Computed values

amorphous InGaZnO₄ (a-InGaZnO₄), Zn atom (neighbours O at 1.90, 1.93, 1.98 and 2.03 Å; nearest metal Ga at 2.99 Å; 2.45 Å from the defect) at interstitial H (charge +1; as a hydroxyl; nearest metals Ga at 2.3 Å, Zn at 2.5 Å, Zn at 2.5 Å, In at 2.6 Å and Zn at 2.7 Å) | LAK ΔSCF on r2SCAN geometries (remark: not checked against measurements; a learned potential made the glass; without the cell's charged background, about 0.2 eV higher per unit of positive charge) | ΔBE(Zn 2p) relative to the Zn mean in the defect-free film 0.06 eV